Calculations on Ag substituting for Zn next to In substituting for Zn in ZnO (charge +1, spin 1/2, about C1 symmetry, nucleus: Zn with 4 O at 1.96 to 1.99 Å, 3.06 Å from the atom with the most spin) with PBEsol on HSE06 geometries (remark: the isotropic part lacks core polarization) yield an isotropic ⁶⁷Zn hyperfine coupling a of -4.92 MHz and an axial ⁶⁷Zn hyperfine coupling b (A∥ = a + 2b) of 1.17 MHz.